r2SCAN disordered spins gives LiNi9O10 in P-1 (transition: Curie) a mean-field Curie temperature from disordered spins of 496 K.